First-principles data

[GGA-PBEsol] NiAs-type BaO (P63/mmc), at 16 GPa (remark: doubtful: two programs disagree under PBEsol): hole effective mass (harmonic mean over directions) = 0.998 m₀
[TASK] RbKLiSb (P6̄m2): hole effective mass (harmonic mean over directions) = 0.922 m₀
[r²SCAN] Sc₂GeO₅ (C2/c), +2% [010] uniaxial strain (remark: doubtful): hole effective mass (harmonic mean over directions) = 2.716 m₀
[DFT-LDA] C18H12P4 (P-1), at 2 GPa: hole effective mass (harmonic mean over directions) = 0.748 m₀
[GGA-PBEsol] LiNbO3-type ZnSnO₃, +2.4% [11̄00] uniaxial strain: hole effective mass (harmonic mean over directions) = 2.604 m₀, elastic strain energy = 4.188 meV atom⁻¹, σ (uniaxial, tension positive) = 5.065 GPa
[PBEsol+D3] C5H4N2O3Te2 (P-1) (remark: doubtful): hole effective mass (harmonic mean over directions) = 1.753 m₀
[GGA-PBEsol] CdInGaGeN₄ (I4̄), -3% [100] uniaxial strain, lateral dimensions fixed: hole effective mass (harmonic mean over directions) = 0.256 m₀, elastic strain energy = 8.947 meV atom⁻¹, σ (uniaxial, tension positive) = -7.121 GPa
[r²SCAN] BaCu₂TiS₄ (I222), external pressure of 3 GPa: hole effective mass (harmonic mean over directions) = 0.427 m₀
[rVV10] C₂H₄N₂Se₂ (P2₁/c): hole effective mass (harmonic mean over directions) = 1.226 m₀
[r²SCAN] BaSrGeAs₂ (P2₁), (001) plane strained biaxially by +1.5%, remaining dimensions unchanged: hole effective mass (harmonic mean over directions) = 0.791 m₀, elastic strain energy = 3.664 meV atom⁻¹, avg. in-plane stress (+ = tension) = 1.349 GPa
[DFT-LDA] CdB2C8N8 (P-3m1) (remark: doubtful): hole effective mass (harmonic mean over directions) = 8.146 m₀
[r²SCAN] SrTi₃O₇ (P2₁/m), +2% [100] uniaxial strain, lateral dimensions fixed: hole effective mass (harmonic mean over directions) = 2.447 m₀, elastic strain energy = 2.760 meV atom⁻¹, σ (uniaxial, tension positive) = 3.938 GPa
[r²SCAN] Pb₃In₄O₉ (R32): hole effective mass (harmonic mean over directions) = 1.659 m₀
[HSE] AgAl₂S₃I (Cm) (remark: doubtful): hole effective mass (harmonic mean over directions) = 0.865 m₀
[mBEEF] zinc-blende MgSe (F4̄3m), under +2.25% shear between [001] and [110]: hole effective mass (harmonic mean over directions) = 0.630 m₀, elastic strain energy = 1.208 meV atom⁻¹, τ = 0.658 GPa
[GLLB-SC] MgZn₅S₃Te₃ (P3m1): hole effective mass (harmonic mean over directions) = 0.306 m₀
[HSE06+D3(BJ)] C₄H₁₀N₂O₄ (Pccn), +1% (010) biaxial strain (remark: doubtful): hole effective mass (harmonic mean over directions) = 3.140 m₀
[r2SCAN+D3(BJ)] C₆H₄Br₂O₂Se (Pc), external pressure of 1 GPa (remark: doubtful): hole effective mass (harmonic mean over directions) = 4.315 m₀
[vdW-DF-cx] C₆H₆S₆ (P2₁/c), external pressure of 4.5 GPa (remark: doubtful): hole effective mass (harmonic mean over directions) = 3.511 m₀
[SOGGA] rhombohedral Al₄C₃ (R3̄m), under +3.38% shear between [0001] and [112̄0]: hole effective mass (harmonic mean over directions) = 0.717 m₀, elastic strain energy = 4.220 meV atom⁻¹, τ = 3.489 GPa
[GGA-PBEsol] LaYO3 (R-3): hole effective mass (harmonic mean over directions) = 1.462 m₀
[HSE] α-BiFeO₃, under +1.8% shear between [0001] and [112̄0] (remark: doubtful): hole effective mass (harmonic mean over directions) = 1.683 m₀
[GGA-PBEsol] Cd₂GeO₄ (I4̄2d): hole effective mass (harmonic mean over directions) = 1.685 m₀, shear modulus (VRH average) = 17.35 GPa, Young's modulus E in the Hill approximation = 48.48 GPa, elastic modulus C11 = 93.62 GPa, elastic modulus C12 = 76.20 GPa
[r²SCAN] Sc₂O₃ (Pbca), +3.6% (100) biaxial strain: hole effective mass (harmonic mean over directions) = 1.385 m₀, avg. in-plane stress (+ = tension) = 10.04 GPa
[DFT-LDA] C8H6CrSe4 (P-1): hole effective mass (harmonic mean over directions) = 2.091 m₀
[PBEsol+D3(BJ)] C₁₄H₁₄Cl₂HgN₂O (P1̄), external pressure of 3 GPa: hole effective mass (harmonic mean over directions) = 3.954 m₀
[MGGAC] C₈H₆Se₂ (P2₁/c), external pressure of 1 GPa: hole effective mass (harmonic mean over directions) = 2.340 m₀
[r²SCAN] CdHg₃Zn₃Te₇ (R3m): hole effective mass (harmonic mean over directions) = 0.106 m₀
[mBJ] BaCaZr2O6 (Amm2) (remark: doubtful): hole effective mass (harmonic mean over directions) = 2.117 m₀
[GGA-PBEsol] RbCrTeO₆ (P312) (remark: doubtful): hole effective mass (harmonic mean over directions) = 2.290 m₀
[BEEF-vdW] RbHSe (P2₁/m): hole effective mass (harmonic mean over directions) = 1.058 m₀, shear modulus (VRH average) = 4.83 GPa, Young's modulus E in the Hill approximation = 12.50 GPa, νH = 0.294, speed of sound (longitudinal, polycrystalline) = 2.400 km s⁻¹
[r²SCAN] CaNbVO6 (Cm), +4.5% shear strain between [010] and [100] (remark: doubtful): hole effective mass (harmonic mean over directions) = 3.620 m₀